Simulation summary

| formula | system | functional | remark | relative energy of the reversed state (initial state = 0, dopants not redistributed) [meV per formula unit] |
|---|---|---|---|---|
| Hf$_{0.75}$Zr$_{0.25}$O$_{2}$ in the polar orthorhombic phase (space group Pca2_1, No. 29) with uncompensated V_O on 6.25% of O sites | unstressed, a single quasi-random Hf$_{24}$Zr$_{8}$O$_{60}$ supercell, uniform P reversal in which polar and spacer layers trade places | DFT-LDA | not checked against measurements; an electronic state is unsure | 18.4 |